DFT results

Ag7Nb(SO4)6 in No. 148 by HSE06 hybrid DFT -> theoretical VBM–CBM gap 3.0 eV
Ca2Ni3Ge in R-3m by HSE06 hybrid DFT -> theoretical VBM–CBM gap 0.0 eV
Zr2N2Se in No. 164 by r2SCAN meta-GGA -> theoretical VBM–CBM gap 0.7 eV
ruthenium sesquisilicide (Ru2Si3) in No. 60 by HSE06 hybrid DFT -> theoretical VBM–CBM gap 1.1 eV; vs experimental value: band gap 1.04 eV (orthorhombic, single crystal)
MoSbOF9 in No. 14 by r²SCAN+rVV10 -> theoretical VBM–CBM gap 4.2 eV
RePO5 in No. 15 by r2SCAN meta-GGA -> theoretical VBM–CBM gap 0.1 eV
Li2CoOF3 in No. 76 by r²SCAN+U -> theoretical VBM–CBM gap 2.0 eV
NaSn(HPO4)F in Pnma by HSE06 hybrid DFT -> theoretical VBM–CBM gap 4.5 eV
Ga2Sn2Se5 in No. 33 by HSE06 hybrid DFT -> theoretical VBM–CBM gap 1.9 eV
La6Ni2Ga in No. 71 by r2SCAN meta-GGA -> theoretical VBM–CBM gap 0.0 eV
Fe2Co in No. 11 by r2SCAN meta-GGA -> theoretical VBM–CBM gap 0.0 eV
Tl4Y3PuSe8 in No. 166 by HSE06 hybrid DFT -> theoretical VBM–CBM gap 1.8 eV
Ca3PbTi4O12 in Pm by r2SCAN meta-GGA -> theoretical VBM–CBM gap 2.2 eV
MnTl2SnPo4 in No. 121 by HSE06 hybrid DFT -> theoretical VBM–CBM gap 0.5 eV
ScRh7 in No. 225 by r2SCAN meta-GGA -> theoretical VBM–CBM gap 0.0 eV
Sr2LaNpP4 in P2/m by HSE06 hybrid DFT -> theoretical VBM–CBM gap 0.0 eV